First-principles data

crystal	space group	case	functional	remark	result
ZrO2	#14	cleavage fracture on (010) planes, monoclinic baddeleyite phase, a < b < c, β = 99°, cleaved between atomic layers 0.08 Å apart, both surfaces O-terminated	DFT-r2SCAN	-	traction (at a rigid opening of 1.05 Å) 31.2 GPa; traction (at a rigid opening of 1.4 Å) 20.4 GPa; traction (at a rigid opening of 1.9 Å) 9.91 GPa; traction (at a rigid opening of 2.6 Å) 3.58 GPa; traction (at a rigid opening of 3.6 Å) 0.86 GPa
TiN	#225	(100) cleavage with Si replacing N atoms at the fracture plane, 1 Si per 4 primitive 2D cells (2.79 nm⁻²), neutral cell, cleavage plane between layers 2.12 Å apart, both faces expose Ti and N	DFT-r2SCAN	-	traction (at a rigid opening of 0.25 Å) 24.2 GPa; traction (at a rigid opening of 0.38 Å) 26.3 GPa; traction (at a rigid opening of 0.45 Å) 26.0 GPa; traction (at a rigid opening of 0.65 Å) 22.0 GPa; traction (at a rigid opening of 0.9 Å) 15.5 GPa; traction (at a rigid opening of 1.4 Å) 6.84 GPa
Rh	#225	(111) cleavage with Sc replacing Rh atoms at the fracture plane, Sc areal density 4.0 nm⁻², i.e. 1 per 4 in-plane primitive cells, uncharged cell, interlayer spacing 2.19 Å at the cut	DFT-r2SCAN	r2SCAN probably overstates the clean faces' magnetism	traction (at a rigid opening of 0.25 Å) 26.7 GPa; traction (at a rigid opening of 0.45 Å) 32.1 GPa; traction (at a rigid opening of 0.5 Å) 32.2 GPa; traction (at a rigid opening of 0.65 Å) 31.1 GPa; traction (at a rigid opening of 0.9 Å) 26.2 GPa; traction (at a rigid opening of 1.4 Å) 15.4 GPa
Ir	#225	(111) cleavage with Ag replacing Ir atoms at the fracture plane, Ag areal density 3.91 nm⁻², i.e. 1 per 4 in-plane primitive cells, uncharged cell, interlayer spacing 2.22 Å at the cut	DFT-r2SCAN	-	traction (at a rigid opening of 0.25 Å) 31.9 GPa; traction (at a rigid opening of 0.45 Å) 36.9 GPa; traction (at a rigid opening of 0.65 Å) 34.1 GPa; traction (at a rigid opening of 0.9 Å) 27.0 GPa; traction (at a rigid opening of 1.4 Å) 13.9 GPa; traction (at a rigid opening of 2.2 Å) 4.20 GPa
Pb	#225	cleavage fracture on (100) planes, cleaved between atomic layers spaced 2.50 Å apart	DFT-r2SCAN	-	traction (at a rigid opening of 1.05 Å) 4.01 GPa; traction (at a rigid opening of 1.4 Å) 3.18 GPa; traction (at a rigid opening of 1.9 Å) 2.04 GPa; traction (at a rigid opening of 2.6 Å) 0.98 GPa; traction (at a rigid opening of 3.6 Å) 0.30 GPa
CaO	Fm-3m	cleavage on the (100) plane, cut between atomic planes 2.40 Å apart, with Ca and O outermost on both sides	DFT-r2SCAN	-	traction (at a rigid opening of 0.15 Å) 8.54 GPa; traction (at a rigid opening of 0.3 Å) 11.8 GPa; traction (at a rigid opening of 0.45 Å) 12.5 GPa; traction (at a rigid opening of 0.6 Å) 11.9 GPa; traction (at a rigid opening of 0.8 Å) 10.2 GPa; traction (at a rigid opening of 1.05 Å) 7.75 GPa
Mo	#229	brittle cleavage on a (100) plane containing an interstitial fluorine layer, F areal density 2.52 nm⁻², i.e. 1 per 4 in-plane primitive cells, uncharged cell, interlayer spacing 1.58 Å at the cut	DFT-r2SCAN	r2SCAN probably overstates the clean faces' magnetism	traction (at a rigid opening of 0.25 Å) 21.7 GPa; traction (at a rigid opening of 0.45 Å) 28.9 GPa; traction (at a rigid opening of 0.65 Å) 30.7 GPa; traction (at a rigid opening of 0.9 Å) 28.7 GPa; traction (at a rigid opening of 1.4 Å) 20.0 GPa; traction (at a rigid opening of 2.2 Å) 9.06 GPa
GaN	P63mc	cleavage through a sheet of Sc on Ga sites in the (10-10) plane, wurtzite structure, 1.51 Sc per nm² or 1 per 4 primitive cells of the plane, neutral cell, cut between atomic planes 1.84 Å apart, with Ga and N outermost on both sides	DFT-r2SCAN	-	traction (at a rigid opening of 0.25 Å) 31.2 GPa; traction (at a rigid opening of 0.45 Å) 35.8 GPa; traction (at a rigid opening of 0.65 Å) 33.6 GPa; traction (at a rigid opening of 0.9 Å) 27.3 GPa; traction (at a rigid opening of 1.4 Å) 14.6 GPa; traction (at a rigid opening of 2.2 Å) 4.57 GPa